crystal, space group, case, theory, remark, result
A-La2O3, -, "pair made of a fluorine-for-oxygen substitution and a silicon-for-lanthanum substitution, charge +2, at a 6-fold site of O, Cs symmetry, local vibrational mode: the 4th highest of 4, mainly a stretch of O-Si", r²SCAN, -, "share of the mode's kinetic energy (on the defect's Si) 0.38; share of the mode's kinetic energy (on an O 1.68 Å from the defect's Si) 0.21; share of the mode's kinetic energy (on an O 1.65 Å from the defect's Si, the highest in share of 3 such) 0.15; share of the mode's kinetic energy (on an O 1.65 Å from the defect's Si, the 2nd highest in share of 3 such) 0.12; share of the mode's kinetic energy (on an O 1.65 Å from the defect's Si, the 3rd highest in share of 3 such) 0.12; angle of the motion from the c axis (for the defect's Si) 3 degrees"
vitreous SrTiO3, -, "reaction Ti-O + H2 → Ti-H + H-O of one molecule with one Ti-O bond, one reaction site chosen for a low transition state: 1.98 Å bond, attacked Ti 5-fold coordinated by O, leaving O linked to 3 Ti and 1 Sr, making angles of 96°, 107° and 156° with the bond", r²SCAN+rVV10, not checked against measurements; a learned potential made the glass; other bonds change too; the search is unsure in glasses with a metal, energy of the molecule beside the bond before it reacts (relative to the free gas and the empty glass) 0.30 eV
F-modified Si(100) (13.5 F nm⁻² added to the bare p(2×2) buckled-dimer reconstruction), -, "one impact of a neutral 35 eV Ar atom, normal incidence aimed 0.72 Å from F and 1.81 Å from Si, these being 1.0 Å above and 0.2 Å below the top respectively, slab at 0 K, at F_max on the projectile", r²SCAN, "not checked against measurements; one trajectory, not a mean", potential energy (relative to the slab at rest and the projectile far away) 11.65 eV
hydroxylated monoclinic HfO2(-111) slab carrying 2.3 bridging and 2.3 terminal OH groups per square nanometer, -, "band of the antisymmetric Hf-O stretch of O bonded to three Hf and Ti (mixed with the Hf-O stretch of O bonded to Hf and Ti; Ti-O stretch of O bonded to three Hf and Ti; one mode per cell) at the reacting site after the step O-H* + TiCl4 → O-TiCl3* + HCl, lateral cell size 1.3 nm²", r²SCAN+rVV10, "such values missed their lab check in r2SCAN+rVV10; the product may have lower forms; less sure, as it couples to atoms that were held", harmonic wavenumber 532 cm-1; harmonic wavenumber with D in place of H 535 cm-1
ZnF2(110), -, "ligand transfer F* + SiBr4 → Br* + SiFBr3, which hands Br to a top Zn atom (originally bonded to 5 F), 1.65 nm² cell", r²SCAN+rVV10, -, Br-Zn distance at the transition state (a bond that the reaction forms) 2.59 Å; Si-F distance at the transition state (a bond that the reaction forms) 2.18 Å; Si-Br distance at the transition state (a bond that the reaction breaks) 2.35 Å; lower bound on the transition state's imaginary frequency 108 cm-1
a single Ag adatom on Cu(110) under 3% of biaxial tension, -, -, transition-state theory on r²SCAN+rVV10, not checked against measurements, rate per path of hopping in the easiest direction (25 °C) 7e+07 s⁻¹; rate per path of hopping in the easiest direction (100 °C) 5.3e+08 s⁻¹; rate per path of hopping in the easiest direction (250 °C) 5.2e+09 s⁻¹; rate per path of hopping in the easiest direction (400 °C) 1.9e+10 s⁻¹
a-In–Ga–Zn–O with cation ratio In:Ga:Zn = 1:1:2, -, O atom (of those within 4 Å) whose 1s level changes most at an O vacancy (charge 0), r²SCAN with half a core hole, such values missed their lab check; a learned potential made the glass; some sites may ionize in a larger cell; some sites aren't minima in HSE06; some sites include a lasting rearrangement of the glass, "onset of the O K-edge absorption (where the cross-section reaches 0.25 Mb, with 1 eV broadening, calibrated to ZnO's measured peak, mean over 32 sites) 531.78 eV; onset of the O K-edge absorption (where the cross-section reaches 0.25 Mb, with 1 eV broadening, calibrated to ZnO's measured peak, lowest of 32 sites) 530.56 eV; onset of the O K-edge absorption (where the cross-section reaches 0.25 Mb, with 1 eV broadening, calibrated to ZnO's measured peak, highest of 32 sites) 532.74 eV; scatter (1σ) of the onset of the O K-edge absorption (over 32 sites) 0.52 eV; onset of the O K-edge absorption (where the cross-section reaches 0.25 Mb, with 1 eV broadening, calibrated to ZnO's measured peak, mean over the 4 sites where it's bonded to 2 Ga and 1 Zn) 532.30 eV; onset of the O K-edge absorption (where the cross-section reaches 0.25 Mb, with 1 eV broadening, calibrated to ZnO's measured peak, mean over the 3 sites where it's bonded to 1 Ga and 3 Zn) 532.27 eV"
alpha-Al2O3, R-3c, "N on O's site next to interstitial Cu, charge -1, spin 1/2, about C1 symmetry, nucleus: O with 4 Al at 1.85 to 2.00 Å, 1.9 Å from the atom with the most spin", r²SCAN on HSE06 geometries, this charge is never the stable one, quadrupole coupling eQVzz/h of ¹⁷O 2.38 MHz; net spin on the atom (in its Voronoi cell) 0.016 electrons
O vacancy with added H near the amorphous HfO2/amorphous SiO2 interface, -, "z = 1.5 Å into amorphous SiO2, with z = 0 at interface 1", HSE, one site in one model; not checked against measurements, passivation reaction energy (negative if exothermic) exchanging atoms with H2 molecules (Fermi level at mid-gap of amorphous HfO2) -0.64 eV
"interfacial In dangling bond backed by two P and one O, with F added, in HfO2 on In-terminated InP(001)", -, "interface 2: InP(001)/HfO2, lower InP face, cation termination, 1.0 Å into InP", HSE, "one site in one model; the site was built around H, so may be tight; a lower structure may be missing; not checked against measurements", binding energy (positive if bound) relative to interstitial F 7.3 Å into the InP (Fermi level at the CBM of InP) 0.74 eV
a-Si3N4 with 4.3 NH2 sites/nm² and 4.3 NH sites/nm², -, "band of the bend of NH bonded to two Si (mixed with the antisymmetric Si-N stretch of NH bonded to two Si; the higher in wavenumber of 2 such; one mode per cell) at the reacting site before the step N-H* + Hf(NMe2)4 → N-Hf(NMe2)3* + HNMe2, lateral cell size 1.2 nm²", GGA-PBEsol, "not checked against measurements; one small patch, and a learned potential made the glass", "infrared intensity (per cell, field normal to the surface) 3.8 km/mol"
cubic TeZn, F-43m, "copper-for-zinc substitution, M_tot = 1 μ_B at q = 0, M_tot = 0 μ_B at q = -1", DD-r²SCAN, -, mass-weighted displacement ΔQ between the charge states (0/-1) 1.91 amu^½ Å; largest displacement of an atom between the charge states (0/-1) 0.06 Å
"Re_4/CoSi2(111) (bare, Si-Co-Si-terminated)", -, adsorbed without reacting with the surface, RPBE, the same calculation in r2SCAN+rVV10 missed its lab check; a much lower form counts as reacted only by a slightly stretched bond; rests on an intact structure that is metastable against reacting with the surface; the flat form isn't level, energy of the heaped or upright form less the flat-lying form -0.41 eV
amorphous GeO2, -, one N2 molecule, r²SCAN+rVV10, not checked against measurements; a learned potential made the glass, "solution energy at the lowest site (from the free gas, negative if bound, median over 5 cells) -0.28 eV; solution energy at the lowest site with zero-point energy (from the free gas, negative if bound, median over 5 cells) -0.25 eV"
Ti2CN, I41/amd, "In migration by the vacancy mechanism, an ordered alloy, on Ti's site, paired with a vacancy of Ti", PBEsol on r²SCAN geometries, the same calculation in r2SCAN missed its lab check; diffusion in real samples may be far faster, activation energy of diffusion with equilibrium vacancies (against bulk Ti) 10.25 eV
first transition state in the aqueous cleavage of the Ti-N bond of Ti(OH)3-NHTi(OH)3 (a cluster model of the oxidised surface of a nitride of Ti) by HO2⁻ (keeping its O-O bond), -, "3 further explicit waters, etchant at 1 mol/L, a path on which the metal first binds the new group; at this point: Ti-O forms", B3LYP-D4/C-PCM, -, magnitude of the imaginary frequency 51 cm-1; angle between the forming bond and the bond to the leaving group 72 degrees
oxidation of the Si-Si linkage in SiH(OH)2-SiH3 (a molecular model of silicon) in aqueous media with H2SO5 as the oxidant, -, "3 additional explicit water molecules, 1 M preassociated etchant, single-step oxidation", ωB97M-V/SMD//B3LYP-D4, this method missed its lab check, "electronic energy of the reactant complex relative to the separated reactants -41.9 kJ/mol; electronic energy of the transition state relative to the separated reactants (2 Si-O bonds form, Si-Si breaks, O-O breaks and 3 H transfers) 29.6 kJ/mol; electronic energy of the product complex relative to the separated reactants -608.0 kJ/mol"
V2N, P-31m, "Y migration by the vacancy mechanism, on V's site, paired with a vacancy of V", PBEsol on r²SCAN geometries, not checked against measurements; activation energies built on it missed their lab check, migration barrier (along [001]) 3.46 eV; upper bound on the migration barrier (in all three dimensions) 3.51 eV; top of the highest hop in which the guest moves (above the lowest guest-vacancy pair) 1.71 eV
"Ge(100)-(2×1), with one F on each dimer atom", -, "etch step (*Ge)2GeF2 + Br(g) → (*Ge)GeBrF2 + *Ge• (Br• breaking the Ge-Ge back bond; once the site has reacted with 1 F2), 1.28 nm² cell", RPBE//r²SCAN+rVV10, not checked against measurements; without the halogen atom's spin-orbit coupling, "reaction energy (from the separated reactants to the product, at the best site found) -1.15 eV"
HfO2/SiO2 on Si0.75Ge0.25(001) strained to Si, -, Si atom (bonded to 3 Si at 2.36 to 2.38 Å and 1 Ge at 2.42 Å; 5.6 Å from the defect's centre; 1.7 Å into the Si0.75Ge0.25 from the Si0.75Ge0.25/SiO2 interface at the channel's upper face) at interstitial H (charge 0; spin moment 1 μB; 1.4 Å into the amorphous SiO2 from the Si0.75Ge0.25/SiO2 interface at the channel's upper face) in a stack, HSE06 ΔSCF, atoms' shifts narrowly missed their lab check; one small model of the interface; the alloy is an ordered stand-in; the mean of any spin-split line; the frozen core made Si's shifts 12% too large in test molecules, core-level Si 2p binding-energy shift (relative to the mean line inside the Si0.75Ge0.25 without the defect) -0.06 eV
neutral complex [Ru(H2PO4)2(OH)(H2O)3] in water, -, "octahedral, doublet, ligand bound by 2 phosphoryl O, protonated at phosphoryl O ×4; ligand, in any protonation state: phosphate", ωB97M-V/SMD//B3LYP-D4 with no outer waters, -, HOMO energy -9.082 eV; LUMO energy (may be a diffuse state) -0.423 eV; continuum solvation energy -193.7 kJ/mol; dipole moment 11.84 D
rhombohedral Bi3SbTe6, R-3m, "interstitial gold atom, chemically ordered alloy", HSE, -, "distance from the Au atom to its nearest neighbour, Bi (charge -1) 2.70 Å"
α-cristobalite SiO2(101) with a single-silanol density of 4.9 nm⁻², -, "band of the bend of OH bonded to Si (the highest in wavenumber of 6 such; one mode per cell) at the reacting site before the step Si-O-H* + HfCl4 → Si-O-HfCl3* + HCl (earlier: SiCl4 binds at O-H and loses Cl as HCl, then H2O replaces the grafted group's Cl with OH, releasing HCl (three times)), lateral cell size 1.6 nm²", rev-vdW-DF2, such values missed their lab check in r2SCAN+rVV10, harmonic wavenumber 1235 cm-1
Ag diffusion in fcc Rh (bulk), -, -, GGA-PBEsol, the same calculation in r2SCAN missed its lab check, activation energy including any defect formation 3.82 eV
rutile O2Ti, P4_2/mnm, "iridium-for-titanium substitution, M_tot = 0 μ_B at q = -1, M_tot = 1 μ_B at q = -2", HSE, "depends on the cell's size; from an extrapolated curve; such barriers missed their lab check, and real ones can be far lower", classical capture barrier from the configuration-coordinate curves (electron capture at charge -1) 0.07 eV; Marcus capture barrier (electron capture at charge -1) 0.07 eV
HCl(ads) → Cl(ads) + H(ads) on Mo3Si(110) (Si termination) with 8.9 Cl nm⁻² preadsorbed, -, simulation cell of 1.35 nm² in the surface plane, harmonic transition-state theory on rev-vdW-DF2, "this method missed its lab check on clean surfaces' barriers; the layer rearranges into a higher form than its reference, and a lower one may exist", "log10 of the forward rate constant in s⁻¹ (200 °C) -1.0; log10 of the forward rate constant in s⁻¹ (300 °C) 1.1; log10 of the forward rate constant in s⁻¹ (400 °C) 2.6; log10 of the backward rate constant in s⁻¹ (300 °C, per site at unit coverages) 3.9; log10 of the reaction probability per collision from the gas (300 °C, if the layer doesn't block it) -11.3"
amorphous Ga-Zn mixed oxide with a molar Ga-to-Zn ratio of 1:5, -, "Zn atom (bonded to 3 O and 1 H; to 4 O without the defect; 1.79 Å from the defect) at an O vacancy holding one H (charge +1; as H on metal; the missing O was bonded to 1 Ga and 2 Zn; nearest metals Ga at 1.8 Å, Zn at 1.9 Å, Zn at 2.4 Å, Zn at 3.3 Å and Zn at 3.6 Å)", HSE06 on r²SCAN geometries, "such values missed their lab check; a learned potential made the glass; the sign means little, as η is near 1", quadrupole coupling C_Q of ⁶⁷Zn -19.4 MHz
Ti diffusion along the coincidence interface of Rh(111) with Ti-terminated TiN(111), -, "16:13 surface unit cells, twist angle 13.9°, in-plane strain in TiN of -0.4% and -0.4%", r²SCAN, "this method missed its lab check; an idealized interface; metastable, as the host can rebuild around the defect", segregation energy from its most stable site in bulk Rh (negative if bound) 0.18 eV
AlH(CH3)2(ads) → AlH(CH3)(ads) + CH3(ads) on the Al-terminated (100) surface of RuAl at a PF3 precoverage of 1.9 nm⁻², -, simulation cell of 1.07 nm² in the surface plane, harmonic transition-state theory on rev-vdW-DF2, this method missed its lab check on clean surfaces' barriers, "log10 of the backward rate constant in s⁻¹ (300 °C, per site at unit coverages) 9.2; log10 of the reaction probability per collision from the gas (300 °C, if the layer doesn't block it) 0.0"
hydrogen interstitial near the heterointerface of an amorphous HfO2 film on amorphous In2O3, -, "depth of 4.9 Å in amorphous In2O3 from interface 1, 1 O neighbor(s) in charge state +1, 1 In neighbor(s) in charge state -1", HISS, one site in one model; one charge is only metastable; the same calculation in HSE06 missed its lab check, transition level above valence band of amorphous In2O3 (+1/-1) 4.49 eV
one magnesium atom incorporated on the silicon sublattice of NiSi at 1.6 Å below the Ni/Si-terminated (010) face, -, b < a < c setting, rev-vdW-DF2, -, height of Mg above the clean surface's top atoms -1.60 Å; displacement of Mg from the lattice site 0.21 Å; distance from Mg to the nearest Ni 2.45 Å; distance from Mg to the nearest Si 2.68 Å; Bader charge of Mg 1.49 e; largest displacement of a host atom 0.35 Å
Sn on Si's site near the interface of SiO2 on Si3N4, -, "1.2 Å into the amorphous SiO2 from interface 2, at a site bonded to 1 N + 3 O", HISS, one site in one model; the same calculation in HSE06 missed its lab check, effective correlation energy U (charge -1) 0.30 eV